* zinc blende cadmium telluride, substitutional P on the Te site (PTe), charge -1: r²SCAN (remark: such values missed their lab check, which had only other elements) initial-state Cd 3d binding-energy shift from the perfect crystal (mean over 4 atoms 2.5 Å from the defect's centre) -0.54 eV, initial-state Te 3d binding-energy shift from the perfect crystal (mean over 12 atoms 4.6 Å from the defect's centre) -0.30 eV